Calculated properties

formula  symmetry  case  theory  d_min(Ar–Ar) [Å]  shortest Ar–Rh distance [Å]  d_min(Rh–Rh) [Å]
Rh  Fm3̄m  argon atoms randomly occupying rhodium lattice sites, 5.8 per 100 lattice sites  DFT (PBEsol)  2.60  2.50  2.51